First-principles data

When a neutral Si-on-Ru antisite in RuCo3Ge3Si (R3) (32-atom cell, from the pure elements) is calculated with DFT-PBEsol, the formation energy is 2.2 eV.

When Cd2SeTe (100) (Pmn21) (film 4.5 angstroms in thickness) is calculated with SevenNet-0 (machine-learned potential), the surface energy is 0.2 J/m2.

When manganese at the cobalt position (Mn(Co)) in CoNiAs (F-43m) (on 1 of 8 sublattice sites) is calculated with PBEsol+DMFT, the largest lasting moment of a d shell in the paramagnet is 0.819 μB and the largest instantaneous moment of a d shell is 2.254 μB.

We ran PET-OMat-S (machine-learned potential) on a neutral titanium-site vacancy (V(Ti)) in Mg2HfTiN4 (P2/m) (32-atom supercell, elemental reference states) and found that its formation energy is 10.1 eV.

When neutral argon at an interstitial site (Ar(i)) in HgCrF6 (R-3) (32-atom simulation cell) is calculated with DFT-r2SCAN, the net spin moment of the cell is 8 μB and the largest spin moment on one atom is 1.702 μB.

We ran DFT-r2SCAN on LaRh2P2 (100) (P4/nmm) (film 10.4 angstroms in thickness) and found that its surface energy is 1.1 J/m2.

We ran DFT-PBEsol on VRh8 (I4/mmm) and found that its density of states within about 0.2 eV of the Fermi level is 1.089 states/eV per atom, its shear modulus (Hill average) is 166.8 GPa, its Young's modulus (Hill average) is 419.7 GPa, its elastic constant C11 is 533.0 GPa, its elastic constant C12 is 119.1 GPa and its elastic constant C13 is 214.5 GPa.

We ran DFT-r2SCAN on Li substituting for V in C15 TaV2 (Fd-3m) (1 in 16) and found that its substitution energy is 1.9 eV.

We ran DFT-HSE06 on Co3Pd (P63/mmc) and found that its net magnetic moment is 1.6 μB/atom.

We ran DFT-PBEsol on Y2TeS (11-20) (R3m) (film 5.9 angstroms in thickness) and found that its work function is 3.3 eV.

When neutral nitrogen at an interstitial site (N(i)) in Cu2RhSe4 (P2/m) (28-atom simulation cell) is calculated with BEEF-vdW, the density of states within about 0.4 eV of the Fermi level is 0.380 states/eV per atom.

We ran WC on La4Y2C3Se3 (C2/m) (remark: doubtful: it includes the strain energy of another functional's geometry) and found that its energy of mixing from Y2CSe and La2CSe in the R-3m structure is 26.35 meV/atom.

When SrLa4Se5 (I4/mmm) is calculated with HSEsol, the density of states within about 0.2 eV of the Fermi level is 0.416 states/eV per atom.

We ran DFT-PBEsol on Fe4Co5 (110) (I4/mmm) (film 11.9 angstroms in thickness) and found that its work function is 5.0 eV.

When Ta2Ir2AlSb (110) (I-42d) (film 10.7 angstroms in thickness) is calculated with TASK, the work function is 4.0 eV.

We ran SCAN on gallium at the silicon position (Ga(Si)) (site 3 of 5) in Ge2Si5C (P3m1) (20% Ga doping) and found that its density of states within about 0.4 eV of the Fermi level is 0.146 states/eV per atom.

We ran DFT-PBEsol on Rb2TcBr2I4 (001) (C2/m) (film 12.6 angstroms in thickness) and found that its density of states within about 0.2 eV of the Fermi level is 1.212 states/eV per atom.

We ran DFT-HSE06 on calcium at the strontium position (Ca(Sr)) (8-fold site) in Sr3Sn2O7 (Cmcm) (on 1 of 6 sublattice sites) and found that its calculated widest gap near the Fermi level is 4.086 eV and its calculated gap between filled and empty levels is 4.086 eV.

We ran r²SCAN+D3(BJ) on NbW3Se7Te (P3m1) and found that its lattice constant a is 3.365 Å and its lattice constant c is 26.19 Å.

When a neutral copper-site vacancy (V(Cu)) in Ca2Cu3Ge (P63/mmc) (36-atom simulation cell) is calculated with DFT (LDA), the density of states within about 0.4 eV of the Fermi level is 0.395 states/eV per atom.

When ZrBi (001) (P4/nmm) (film 12.5 angstroms in thickness) is calculated with rMS-RPBEl, the work function is 4.2 eV.

When Ca4SnP (101) (P4/mmm) (film 12.3 angstroms in thickness) is calculated with DFT-PBEsol, the density of states within about 0.2 eV of the Fermi level is 0.532 states/eV per atom.

We ran PET-OMat-S (machine-learned potential) on a neutral P vacancy in tetragonal GeP (I4mm) (32-atom cell, Ge-rich) and found that its formation energy is 1.1 eV.

We ran DFT-HSE06 on Co2NiAl3 (11-20) (P3m1) (film 5.4 angstroms in thickness) and found that its density of states within about 0.2 eV of the Fermi level is 0.287 states/eV per atom, its spin polarisation near the Fermi level is 35.96 % and its largest spin moment on one atom is 2.072 μB.

When a neutral bromine-site vacancy (V(Br)) in Na2HOBr (P21/m) (30-atom supercell, elemental reference states) is calculated with DFT-r2SCAN, the formation energy is 4.4 eV.

We ran DFT-r2SCAN on VCu2 (P6/mmm) and found that its volume is 12 Å³/atom.

When Nb2MoSi (P42/mmc) is calculated with rev-vdW-DF2 (remark: doubtful: it includes the strain energy of another functional's geometry), the formation energy is -0.4 eV/atom.

When lead at the iridium position (Pb(Ir)) in LaIr2B2N (I4/mmm) (on 1 of 10 sublattice sites) is calculated with DFT-r2SCAN, the substitution energy is 4.5 eV.

We ran vdW-DF2 on a neutral tellurium interstitial (Te(i)) in Sn3Te4 (R-3m) (28-atom simulation cell) and found that its density of states within about 0.4 eV of the Fermi level is 0.548 states/eV per atom.

When BaZrF6 (110) (Cmme) (film 15.8 angstroms in thickness) is calculated with DFT-HSE06, the calculated smallest direct gap is 8.556 eV.

We ran DFT (LDA) on Ta5Mo4 (110) (I4/mmm) (film 13.6 angstroms in thickness) (remark: doubtful: it includes the strain energy of another functional's geometry) and found that its surface energy is 3.1 J/m2.

We ran DFT-HSE06 on RhCo (10-10) (P-3m1) (film 6.8 angstroms in thickness) (remark: doubtful: the cells may be in different spin or electronic states, so their differences needn't come from the stated change) and found that its net magnetic moment is 1.5 μB/atom.